Simulation summary

formula, case, method, remark, result
the reaction Ru(PhEt)* → Ru(cyclo[C(CH2CH2)CHCHCHCHCH])* + H* on Ru(10-15), PhEt: ethylbenzene, RPBE//rev-vdW-DF2, -, activation barrier from the adsorbed reactant 0.41 eV
bare CaO(100), "reaction Ca(Me2amd)* + H(Me2amd)(g) → Ca(Me2amd)2* + H* (on O) (Me2amd = N,N'-dimethylacetamidinate) at a top Ca atom (originally bonded to 5 O), 1.37 nm² cell", r2SCAN+rVV10, not checked against measurements; a state may be metastable, reaction energy of the ligand's uptake -1.24 eV
pristine (100) surface of TiN, "MoCl5 adsorbed on a full inhibitor layer of methanethiol (bound by MeSH → CH3S* + ½ H2; 6.2 per nm²), less one molecule per cell,, 1.78 nm² periodic slab, gas held at 10 Pa", transition-state theory on rev-vdW-DF2//r2SCAN+rVV10, "not checked against measurements; it binds more strongly between the inhibitors; its electronic state is in doubt; the adsorbed precursor is ionized, so this holds only at about one per cell; with estimated vibrations", "log10 of the equilibrium fractional coverage by the intact molecule, ignoring reactions (400 °C) -5.4"
gas-phase bond fission of HfF₂Cl₂ yielding HfF₂Cl + Cl, -, CCSD(T)//ωB97X-D3(BJ), not checked against measurements, bond dissociation energy at 0 K 5.25 eV
"hydroxylated m-ZrO₂(-111), bridging OH coverage 4.5 nm⁻²", "reaction [C6H5N]H* + HfCl4 → [C6H5N]HfCl3* + HCl at a full inhibitor layer of aniline (bound by aniline + OH* → C6H6N* + H2O; 2.3 per nm²), surface cell area 1.33 nm²", rev-vdW-DF2//r2SCAN+rVV10, "not checked against measurements; a higher saddle may lie on the way; from a constrained structure, not a true saddle; the true top may be higher", transition-state energy (relative to the separated reactants) -0.17 eV; activation barrier (from the adsorbed state) 1.06 eV
HCOOH* → CHOH* + O* on Rh(111) already carrying 3.0 × 10¹⁴ CH₂CHCH₂/cm², supercell area of 1.01 nm², RPBE//rev-vdW-DF2, not checked against measurements, reaction energy (each species adsorbed separately) 0.46 eV
electron-induced dipolar dissociation of gaseous AlClI into Cl⁻ and AlI⁺, -, B2GP-PLYP-D3(BJ)//ωB97X-D3(BJ), not checked against measurements, thermochemical threshold energy at 0 K 8.18 eV
"hydrogen-covered Si(001)-(2×1) surface, apart from the reaction site, with one antimony atom directly underneath that site", "reaction SiH2Cl2(g) → SiH2Cl* + Cl* (dissociative adsorption) at the two atoms of one dimer (bare Si and bare Si), 2.36 nm² supercell", r2SCAN+rVV10, -, zero-point correction to the activation barrier (from the adsorbed state) -0.01 eV; zero-point correction to the transition-state energy (relative to the separated reactants) 0.01 eV; zero-point correction to the adsorption energy before reaction 0.01 eV; zero-point correction to the reaction energy (from the separated reactants to the product) 0.02 eV